{"formula": "TaSi2(10-12) slab with one Ge atom substituted at the Ta site 1.2 Å below its Si-terminated surface", "case": "optimized geometry has Ge off its nominal site", "xc": "rev-vdW-DF2", "remark": "this method missed its lab check on pure metals", "energy to replace one tantalum atom with germanium using the elemental solids as reservoirs [eV]": 1.91, "ΔE_seg (this site minus the equivalent site at 4.2 Å depth) [eV]": -2.37}